DFT results

formula & space group & case & theory & remark & result \\
\hline
VCrIr6 & P4/mmm & - & WC & doubtful: it includes the strain energy of another functional's geometry & E$_{form}$ -0.33 eV atom⁻¹ \\
ordered In$_{0.5}$Ga$_{0.5}$Al$_2$NAs$_2$ & C2/m, No. 12 & - & vdW-DF-cx & - & density of states within about 0.4 eV of the Fermi energy 0.231 states/eV per atom \\
TaRe$_{2}$Ga & No. 123 & fixed TaMn$_{2}$Ga cell & SCAN & - & density of states within about 0.2 eV of the Fermi energy 0.636 states/eV per atom; ⟨v$_{F}$⟩ 5.372 10⁵ m/s \\
Hf$_{4}$Co$_{2}$NiPt & No. 6 & under 5 GPa & r²SCAN & - & density of states within about 0.2 eV of the Fermi energy 0.651 states/eV per atom \\